DFT results

LDA (VWN) predicts that ScIr2Cd in Fm-3m (on the lattice of ScIr2In) has a computed bandgap energy of 0.0 eV.